ordered Hf0.5Zr0.5O2 (Pc), Y-F pair (Y_Zr–F_O), polar orthorhombic phase, Hf and Zr in alternate (001) planes, charge -2, on the O site with 2 Zr at 2.04 to 2.16 Å and 1 Hf at 2.13 Å, atom: Y with 1 F at 2.19 Å and 6 O at 2.21 to 2.41 Å, part of the defect; HSE06 ΔSCF on r2SCAN geometries (remark: such values missed their lab check, which had only other elements); Y 3d core-level binding energy shift relative to substitutional Y on the Hf site in charge state -1: -0.24 eV